crystal	symmetry	case	theory	remark	result
Sc3Zr	P-6m2, #187	(11-20) surface plane, thickness t = 8.1 Å	r2SCAN+SOC	doubtful: it includes the strain energy of another functional's geometry	surface energy γ 1.39 J m⁻²
Ti3VAl2C2	P-3m1, #164	-	PET-MAD-S 1.6 (machine-learned potential)	-	enthalpy of formation -0.77 eV/atom
Sc4GeS3	I4/mmm, #139	-	SOGGA	doubtful: it includes the strain energy of another functional's geometry	enthalpy of formation -1.72 eV/atom
ordered HfS1.5Se0.5	-	neutral Hf monovacancy (V(Hf)) (next to 3 S and 3 Se) in a sheet, 36-site supercell	r²SCAN	doubtful	workfunction 6.52 eV
chalcopyrite CdSiP2	-	Cu substitutional on Si (Cu(Si)), 1 out of 10	SCAN+rVV10	doubtful: it includes the strain energy of another functional's geometry	substitution energy 2.59 eV
Ru2BiO6	P-31m, #162	(11-20) surface plane, thickness t = 10.4 Å	GGA-PBEsol	-	N(E) within ~0.2 eV of EF 0.856 states/eV per atom
ordered Mg0.5Hg0.5S	Cm, #8	(010) surface plane, thickness t = 6.2 Å	sX-LDA	-	theoretical band gap 2.41 eV
Bi2SeS3	Cm	-	PET-OMAD-S+D3(BJ) (machine-learned potential)	-	max. Γ phonon freq. (computed cell) 389.1 cm-1; ΔE_mix vs. C2/m BiSe2 and C2/m BiS2 3.570 meV per atom
LaOsGe3	I4mm, #107	(100) surface plane, thickness t = 17.7 Å	r2SCAN+D3(BJ)	-	surface energy γ 1.47 J m⁻²
Hf2Pt2GaBi	I-42d, #122	(110) surface plane, thickness t = 6.7 Å	HSE	-	workfunction 4.16 eV
ScHfZr2N4	P2/m, #10	-	r2SCAN+SOC	-	N(E) within ~0.4 eV of EF 0.275 states/eV per atom
Na2LaSbTe2S2	P2/m, #10	-	HSE	-	bulk modulus K 33 GPa
K2MnH6	Fm-3m, #225	-	GGA-PBEsol	doubtful	directionally averaged hole effective mass (harmonic mean) 2.932 m_0
TiNbSe	P4/nmm, #129	two-dimensional (2D) nanosheet, 1-layer	rVV10	-	N(E) within ~0.2 eV of EF 0.655 states/eV per atom
Zr3Ta5C8	C2/m	neutral Ta vacancy (site 1 of 3), 48-atom cell	r²SCAN	-	N(E) within ~0.4 eV of EF 0.246 states/eV per atom
Ag2V3S6Te	P-62m, #189	Cu substitutional on Ag (Cu(Ag)), 1 out of 6	DFT-LDA	doubtful: it includes the strain energy of another functional's geometry	substitution energy 0.45 eV
Mg2Y3In	P-3m1, #164	(10-10) surface plane, thickness t = 9.1 Å	r²SCAN	-	workfunction 3.38 eV
TiHf4NbC6	P3m1, #156	P substitutional on C (P(C)) (site 1 of 6), 1 out of 24	r²SCAN	doubtful	N(E) within ~0.4 eV of EF 0.185 states/eV per atom
ordered Ga0.75Al0.25As	P21, #4	-	r²SCAN	-	a 6.959 Å; b lattice parameter 6.963 Å; lattice constant c 6.965 Å
Cs2SrZn2S4	C2/m	(010) surface, 4.1 Å film	HSE	-	electron affinity (EA) 1.72 eV
Zr8C4O	P-4m2, #115	Si substitutional on C (Si(C)) (site 3 of 3), 1 out of 8	r²SCAN	-	N(E) within ~0.4 eV of EF 0.505 states/eV per atom
BaIn3Bi2	C2/m, #12	-	GGA-PBEsol	-	bulk modulus K 23 GPa
Ba2GeO2Te2	P21/m, #11	-	HSE	-	theoretical direct gap Eg,dir 1.525 eV
MgZrRuRh	F-43m, #216	-	SevenNet-0 (machine-learned potential)	-	volume per atom 16.5 Å3/atom
Pd2Si	P4/nmm	neutral Pd vacancy (9-fold site), 24-atom cell	TASK	-	N(E) within ~0.4 eV of EF 0.189 states/eV per atom
BaLaNO	R3m, #160	Gd substitutional on La (Gd(La)), 1 out of 7	r²SCAN	-	total spin magnetic moment of the cell 7 μ_B; max. atomic spin moment ms 6.955 μ_B
BaMg2Ti2O7	Cmm2	-	HSE	-	volume per atom 11.6 Å3/atom
Y2ScGa6	P6/mmm	(10-10) surface, 12.7 Å film	r²SCAN	doubtful: it includes the strain energy of another functional's geometry	surface energy γ 1.16 J m⁻²
Mg2Cd2S3Te	P3m1, #156	-	GGA-PBEsol	-	enthalpy of formation -0.90 eV/atom
Hf2TlC MAX phase	-	-	HSE	doubtful: it includes the strain energy of another functional's geometry	enthalpy of formation -0.74 eV/atom
CrRu3	P-6m2, #187	-	r²SCAN	-	a 2.678 Å; lattice constant c 8.409 Å; D_calc 11.30 g/cm³; mean nearest-neighbor separation 2.586 Å; minimum distance between any two atoms 2.561 Å
Hf2ZrSiC4	P3m1, #156	(11-20) surface plane, thickness t = 8.7 Å	HSE12s	doubtful: it includes the strain energy of another functional's geometry	surface energy γ 1.72 J m⁻²